Computed values

Crystal; Symmetry; System; Functional; Remark; Result
cubic Pt3Au; Pm-3m, #221; using the Fe3Au cell parameters; EAM (force field); -; compression modulus 559 GPa
cubic CaMg3; Fm-3m, #225; -; PET-MAD-S 1.6 (machine-learned potential); -; mean atomic volume 26.1 Å³/atom
HfTa8AlC6; P-6m2; -; DFT (PBE); doubtful: it includes the strain energy of another functional's geometry; enthalpy of formation -0.58 eV/atom
KLaTi2Se6; P4/mmm; -; PET-OMat-S (machine-learned potential); -; mean atomic volume 25.5 Å³/atom